formula  case  method  remark  d(Cl–Ta) [angstrom]  adsorbate–substrate bond distance d(Cl–Ti) [angstrom]  vertical position with respect to the top non-H surface atom prior to adsorption [angstrom]
clean TiN(100) slab  Cl atom (in Cl4Ta; bonded to Ta, and to Ti of the surface; one of 4 alike) of the adsorbed product of the step TaCl5 → TaCl4* + Cl*, coverage 0.86 per nm²  r²SCAN+rVV10  the product may have lower forms  2.41  2.53  2.5